Within rMS-RPBEl, the (110) surface of PtAg2Cu3 in Pmmm (8.8 Å film) (remark: doubtful: it includes the strain energy of another functional's geometry) is found to have a surface energy of 1.07 J/m2. δ′-dititanium nitride(101) (14.9 Å thick layer) was studied in r2SCAN, where its mean distance to the nearest neighbour equals 2.020 Å, its distance between the film's outermost nuclei equals 13.63 Å and its shortest distance between two atoms equals 1.898 Å. A Hf substitutional on Y (Hf_Y) in cubic Laves phase YCo2 in Fd-3m (1/8 substitution) was studied in LDA, where its density of states within about 0.4 eV of the Fermi level equals 1.373 states/eV per atom, its spin polarisation near the Fermi level equals -39.81 %, its net spin moment of the cell equals 11.03 μB and its largest spin moment on one atom equals 0.830 μB. A Sn substitutional on Mg (Sn_Mg) in Ca-Mg-Ag compound Ca4MgAg5 in P4/mmm (1/4 substitution) was studied in r2SCAN (remark: doubtful), where its substitution energy equals 0.11 eV. Within rVV10, a nanosheet of VSnS4 (vanadium tin sulfide) in P2/c (number of layers: 1) is found to have a mean distance to the nearest neighbour of 2.408 Å, a height between the outermost atoms of 2.914 Å, a lattice constant a of 6.070 Å and a lattice constant b of 7.259 Å. Within MACE-MPA-0 (machine-learned potential), Mg4As7P in P1 is found to have a volume of 27.0 Å³/atom. Within PET-OMat-S+D3(BJ) (machine-learned potential), Mg4MnSTe4 in I-4 (remark: without LO-TO splitting) is found to have a highest zone-center phonon frequency of 326 cm-1. Within HSE06, BaOsRhP2 (barium osmium rhodium phosphide) in I-4m2 is found to have a volume of 19.8 Å³/atom.